Computed values

According to r2SCAN, orthorhombic Pt₂TbSi [Pnma] has a states at the Fermi level of 0.36 per eV per atom.
According to r2SCAN, Sr3Ag2Ga4 [C2/m] has a states at the Fermi level of 0.46 per eV per atom.